With r2SCAN, we obtain for hexagonal La$_3$EuIr$_2$Si$_6$ (space group #191) a G-modulus of 63 GPa and an elastic modulus of 155 GPa.

With r2SCAN, we obtain for tetragonal Hf$_2$Zr$_2$Zn$_3$ (space group #139) a G-modulus of 50 GPa and an elastic modulus of 132 GPa.

With r2SCAN, we obtain for orthorhombic HfIr$_2$B$_2$ (space group #70) a G-modulus of 77 GPa and an elastic modulus of 208 GPa.

With r2SCAN, we obtain for tetragonal YPt$_2$Si$_2$ (space group #139) (treated as non-magnetic) a G-modulus of 38 GPa and an elastic modulus of 107 GPa.